Calculated properties

bare Pt(111), ordered monolayer of the sulfonic acid C12H26O3S (R-SO3H → RSO3* + ½ H2, R = dodecyl)
functional: r2SCAN+rVV10 on rev-vdW-DF2 geometries
remark: not checked against measurements; a small difference, which magnifies errors; at one density or more, includes a rearrangement of the surface
reaction energy per added molecule (on going from 3.75 to 4.28 per nm², negative if favourable): -1.9 eV
reaction energy per added molecule (on going from 4.28 to 5.00 per nm², negative if favourable): -1.4 eV

adsorbate-free Cu2O(111), recoil ejection of O from the surface, T = 0 K, cell area A = 1.24 nm², E_recoil = 7.456 eV, outward and ⊥ surface, O bound to 4 substrate Cu atoms, height −1.14 Å relative to the topmost atom, single trajectory
functional: r2SCAN molecular dynamics
kinetic energy of the O along the normal (at 65.62 fs): 0.55 eV
kinetic energy of the O along the normal (at 86.62 fs): 0.42 eV

hexagonal lanthana, Ge–vacancy complex (Ge_La–Va_O), charge 0, spin 1/2, on the O site with 4 La at a mean 2.39 Å, about Cs symmetry, nucleus: La with 7 O at 2.34 to 2.94 Å, 3.89 Å from the atom with the most spin, mean of 2 alike
functional: HSE06
remark: this charge is never the stable one; the isotropic part lacks core polarization
principal ¹³⁹La hyperfine value (smallest in size): 5.31 MHz
principal ¹³⁹La hyperfine value (middle in size): 5.49 MHz
principal ¹³⁹La hyperfine value (largest in size): 12.8 MHz

α-quartz silicon dioxide (P3_221, no. 154), Sn–Cu complex (Sn_Si–Cu_i), charge 0, spin 1/2, about C1 symmetry, nucleus: Cu with 3 O at 1.97 to 2.05 Å, part of the defect, 3.0 Å from the atom with the most spin
functional: r2SCAN on HSE06 geometries
remark: this charge is never the stable one
net spin on the atom (in its Voronoi cell): 0.026 electrons

zircon (ZrSiO4), Pd in an interstitial position (Pd_i)
functional: G0W0@r2SCAN + r2SCAN relaxation energies
remark: a lower state may be missing; less sure for a partly filled d or f shell; the host's gap may be too narrow; not converged with the cell's size; not checked against measurements
transition level above valence band (+2/+1): 2.44 eV
transition level above valence band (+1/0): 3.77 eV
transition level above valence band (0/-2): 5.79 eV

amorphous GaZnO_x (Ga/Zn = 5/1), Ga atom (bonded to 5 O; to 4 O without the defect; 3.58 Å from the defect) at an O vacancy (charge +2; the missing O was bonded to 2 Ga and 1 Zn; nearest metals Ga at 2.0 Å, Ga at 2.1 Å, Zn at 2.5 Å, Ga at 3.6 Å and Zn at 3.7 Å)
functional: r2SCAN
remark: not checked against measurements; a learned potential made the glass; without the cell's charged background, about 0.2 eV higher per unit of positive charge; with the core hole its sign may differ
initial-state Ga 1s binding-energy shift (relative to its element's mean in the defect-free film): 0.65 eV
initial-state Ga 1s binding-energy shift (relative to the same atom without the defect): 0.27 eV

reaction Ir(C2H4)2(acac)* → Ir(C2H4)(acac)* + C2H4* on Ir(100), acac: acetylacetonate
functional: harmonic transition-state theory on RPBE//rev-vdW-DF2
remark: it probably has a faster way to split
log10 of the forward rate constant in s⁻¹ (200 °C): 11.7
log10 of the forward rate constant in s⁻¹ (300 °C): 12.0
log10 of the forward rate constant in s⁻¹ (400 °C): 12.2
log10 of the backward rate constant in s⁻¹ (300 °C, per site at unit coverages): -0.8
log10 of the reaction probability per collision from the gas (300 °C): -1.9

m-zirconium dioxide, substitutional vanadium on the Zr site, charge -1, spin 1, about C1 symmetry, nucleus: V with 7 O at 2.02 to 2.33 Å, part of the defect and with the most spin
functional: DD-PBE0 on HSE06 geometries
net spin on the atom (in its Voronoi cell): 1.885 electrons